Calculated properties

At the DFT-r2SCAN level, an O vacancy with added F near the Al2O3/GaN(0001) interface (1.1 Å into the amorphous Al2O3 from interface 1, the Ga face, (0001), of GaN against Al2O3) (remark: one site in one model; shallow levels aren't counted; includes a wider rearrangement of the stack) shows a stable charge across the gap of GaN of 1 e.
According to HSE06 ΔSCF on r2SCAN+rVV10 geometries, a surface Hf atom (bonded to 4 O and H; 0.9 Å below the adsorbate-free surface's top heavy atom) beside intact adsorbed B2H6 on bare monoclinic-phase HfO2 (001) substrate (coverage 0.95 per nm²) (remark: its lab check passed, but had no case like this; the surface is metastable, as it has a lower form; its calibration, in a metal, may not carry over; at best metastable, as a reacted form is lower; a bond of the surface opens; less sure for a transition metal in a compound) has a core-level Hf 4f7/2 binding energy (from the vacuum level of the adsorbate-free surface, calibrated to one measured line) of 22.47 eV.
According to optB86b-vdW on r2SCAN geometries, lanthanum diffusing by the vacancy mechanism in TaN (tantalum nitride) in No. 189 (on Ta's site, paired with a vacancy of Ta) (remark: not checked against measurements; a structure wasn't relaxed in its final electronic state; activation energies built on it missed their lab check) has a migration barrier (along [001]) of 5.31 eV, a upper bound on the migration barrier (in all three dimensions) of 5.66 eV and a top of the highest hop in which the guest moves (above the lowest guest-vacancy pair) of 4.71 eV.
According to DFT-r2SCAN, Cu (copper) in No. 225 (in tension along [211], other stresses relaxed) (remark: not checked against measurements; in r2SCAN an instability sets in before the peak) has an engineering tensile strain at the peak stress of 20 %.
At the rev-vdW-DF2//r2SCAN+rVV10 level, MoCl5-adsorbed hydroxylated wurtzite ZnO(0001) slab with 5.6 bridging OH/nm² (coverage 0.92 per nm², intact) (remark: not checked against measurements; partly dissociated, with a bond stretched by over 18%; the slab has an unscreened polarization field; at best metastable, as a reacted form is lower in r2SCAN+rVV10; a bond of the surface opens) shows an adsorption energy (negative if bound) of -4.34 eV.
According to PBEsol on HSE06 geometries, the complex formed by a magnesium-for-aluminum substitution and a gallium-for-aluminum substitution in AlN (aluminum nitride) (charge 0, spin 1/2, about Cs symmetry, nucleus: N with 4 Al at 1.89 to 1.90 Å, 2.9 Å from the atom with the most spin, mean of 2 alike) has an isotropic ¹⁴N hyperfine coupling a of 1.60 MHz, an axial ¹⁴N hyperfine coupling b (A∥ = a + 2b) of 2.88 MHz, a quadrupole coupling eQVzz/h of ¹⁴N of 0.31 MHz and a net spin on the atom (in its Voronoi cell) of 0.055 electrons.
At the DFT-HSE06 level, C on N's site next to interstitial H in h-BN in P63/mmc (at the measured lattice, charge -1, spin 1/2, about C3v symmetry, nucleus: N with 3 B at 1.43 to 1.48 Å, 2.3 Å from the atom with the most spin, mean of 3 alike) (remark: this charge is never the stable one) shows an isotropic ¹⁴N hyperfine coupling a of 3.64 MHz, an axial ¹⁴N hyperfine coupling b (A∥ = a + 2b) of 0.90 MHz, a quadrupole coupling eQVzz/h of ¹⁴N of -0.39 MHz, a field-gradient asymmetry η of 0.49, a net spin on the atom (in its Voronoi cell) of 0.018 electrons and a net s spin on the atom (in its PAW sphere) of 0.001 electrons.
According to r2SCAN + a Boltzmann size-effect model, CaNiIn4 in No. 63 ((010) top surface, current along [100], single crystal with fully diffuse surfaces) (remark: not checked against measurements; its bulk resistivity comes from a calculation that missed its lab check) has a square-wire resistivity at 295 K (5 nm wide) of 31.7 μΩ cm, a square-wire resistivity at 295 K (10 nm wide) of 20.5 μΩ cm and a square-wire resistivity at 295 K (20 nm wide) of 14.9 μΩ cm.
According to r2SCAN+rVV10//rev-vdW-DF2, CH3CH2I* → C2H5* + I* on ethylbenzene-precovered Mo(110) (1.7 molecules/nm²) (1.75 nm² cell, PhEt: ethylbenzene) (remark: not checked against measurements; the search may have missed a lower arrangement of the layer) has a reaction energy (each species adsorbed separately) of -2.29 eV.
At the rev-vdW-DF2 level, c-C(CH3)CH2CH2CH2CH on HfN(100) with mixed Hf/N termination shows a shortest bond from adsorbate C to surface Hf of 2.30 Å and a longest C-C bond length within the adsorbate of 1.59 Å.
At the ωB97M-V//ωB97X-D3(BJ) level, the gas-phase addition CrO2Cl2 + NH3 → Cr(NH2O)(OH)Cl2 (remark: not checked against measurements; spin-contaminated; part of the path wasn't followed, so the barrier may be higher; one step's saddle wasn't found in DFT) shows a transition-state enthalpy at 298 K (relative to the separated reactants, singlet path, step 1 of 2) of 76.9 kJ/mol.
At the DFT-r2SCAN level, a Zn atom (bonded to 3 O and 1 H; to 4 O without the defect; 1.86 Å from the defect) at an O vacancy holding two H (charge 0; as two H on metals; the missing O was bonded to 4 Zn; nearest metals Zn at 1.7 Å, Zn at 2.0 Å, Zn at 2.1 Å, Zn at 2.6 Å and In at 3.1 Å) in amorphous In-Zn oxide (In:Zn = 1:5) (remark: not checked against measurements; a learned potential made the glass; with the core hole its sign may differ) shows an initial-state Zn 1s binding-energy shift (relative to its element's mean in the defect-free film) of 0.61 eV and an initial-state Zn 1s binding-energy shift (relative to the same atom without the defect) of 0.81 eV.